According to r²SCAN+rVV10, the band of the Si-O stretch of OH bonded to Hf and Si (one mode per cell) at the reacting site before the step O-Hf(OMe)3* + H2S → O-Hf(OMe)2(SH)* + MeOH (earlier: Hf(OMe)4 monomer binds at O-H and loses OMe as MeOH) on α-cristobalite SiO2(101) surface with 4.9 single silanol groups per nm² (lateral cell size 1.6 nm²) has a mean bond length ⟨r⟩ of the stretching bonds of 1.665 angstrom and a Cartesian spring constant between the bonded atoms along the internuclear axis of 20.3 eV/Å².